Computed values

When a film of sodium iodide (110) on phosphorus (010), coincidence cell 2 is calculated with r2SCAN+rVV10, the work per unit area to separate the interface into two free surfaces is 0.238 J/m^2, the minimum atom–atom distance between film and substrate is 3.59 Å and the interfacial dipole is 0.232 eV. We ran r2SCAN+rVV10 on Fd-3m Ge(111) on R-3m GaGeTe(0001) and found that its work per unit area to separate the interface into two free surfaces is 0.683 J/m^2, its minimum atom–atom distance between film and substrate is 3.45 Å and its interfacial dipole is 0.342 eV. When P42/mnm GeO2(100) on Pnma AlO2H(100) is calculated with r2SCAN+rVV10, the work per unit area to separate the interface into two free surfaces is 2.02 J/m^2, the minimum atom–atom distance between film and substrate is 1.97 Å and the interfacial dipole is 1.47 eV. We ran r2SCAN+rVV10 on a film of PrCd (110) on potassium fluoride (100), coincidence cell 2 (remark: this method failed a lab check: work of separation) and found that its work per unit area to separate the interface into two free surfaces is 0.507 J/m^2. We ran r2SCAN+rVV10 on a film of zinc tungstate (110) on CuBSe₂ (110) and found that its work per unit area to separate the interface into two free surfaces is 0.897 J/m^2, its minimum atom–atom distance between film and substrate is 1.37 Å and its interfacial dipole is 0.533 eV. When a film of potassium bromide (100) on CdZnTe₂ (100) [zincblende (110)] is calculated with r2SCAN+rVV10, the work per unit area to separate the interface into two free surfaces is 0.180 J/m^2, the minimum atom–atom distance between film and substrate is 2.90 Å and the interfacial dipole is -0.803 eV. We ran r2SCAN+rVV10 on a film of lithium chloride (100) on potassium hexachloroplatinate (111) and found that its work per unit area to separate the interface into two free surfaces is 0.242 J/m^2, its minimum atom–atom distance between film and substrate is 2.78 Å and its interfacial dipole is 0.406 eV. We ran r2SCAN+rVV10 on a film of copper (111) on lithium antimonide (111) (remark: this method failed a lab check: work of separation) and found that its work per unit area to separate the interface into two free surfaces is 1.17 J/m^2.